TASK on r²SCAN+rVV10 geometries gives Ru-substituted 2H-MoTe$_2$ (P63/mmc, 4.17% of Mo replaced, N_Ru = 5.4×10²⁰ cm⁻³) (bulk, neutral dopants in a periodic supercell, pristine r2SCAN+rVV10 lattice constants, C2v site symmetry, SOC neglected) (remark: not checked against measurements; another form is close in energy, and other methods may prefer it) a calculated lowest in-gap IB mean energy, E − E$_{VBM}$ of 0.42 eV, a calculated E$_{IB}$,bottom − E$_V$ for the lowest impurity band in the gap of 0.32 eV, a calculated E$_{top}$ − E$_{VBM}$ of the lowest in-gap impurity band of 0.47 eV, an occupation of the lowest dopant-induced band in the gap of 100 %, a share on Ru of the lowest impurity band in the gap of 13 % and a Ru-neighbor share of the lowest in-gap impurity band of 9 %.